Simulation summary

| Compound | Symmetry | Case | Theory | Remark | Result |
|---|---|---|---|---|---|
| chalcopyrite CdSnSb2 | - | - | GAM | - | shear modulus (Hill average) 16.88 GPa; Young's modulus (Hill average) 42.70 GPa; elastic constant C11 45.70 GPa; elastic constant C12 22.29 GPa; elastic constant C13 22.81 GPa; elastic constant C33 45.32 GPa |
| TiMo3 | #225 | (110) surface plane, 4.4 Å thin film | r2SCAN meta-GGA | - | work function 4.5 eV |
| rutile VO2 | #136 | hydrogen-on-oxygen substitution, 1/16 substitution | DFT (PBEsol) | - | density of states within about 0.4 eV of the Fermi level 0.505 states/eV per atom; spin polarisation near the Fermi level 69.03 %; net spin moment of the cell 8.976 μB; largest spin moment on one atom 1.031 μB |
| Hf5VC2N4 | #156 | - | r2SCAN+D3(BJ)-ATM | - | density of states within about 0.4 eV of the Fermi level 0.324 states/eV per atom |
| TaS2 | #166 | manganese-on-tantalum substitution, 1/8 substitution | DFT (PBEsol) | - | density of states within about 0.4 eV of the Fermi level 0.458 states/eV per atom; spin polarisation near the Fermi level 6.10 %; largest spin moment on one atom 3.726 μB |
| ZrTiAg | #129 | (100) surface plane, 10.4 Å thin film | HSE06 hybrid DFT | - | density of states within about 0.2 eV of the Fermi level 0.746 states/eV per atom |
| Hf2RuSi2 | #12 | - | DFT-LDA | - | density of states within about 0.4 eV of the Fermi level 0.497 states/eV per atom |
| Sr2Pd4Sn3As | P-4m2 | neutral Sn-on-Pd antisite (site 2 of 3), 30-atom cell, from the pure elements | r2SCAN+SOC | doubtful: it includes the strain energy of another functional's geometry | defect formation energy 0.9 eV |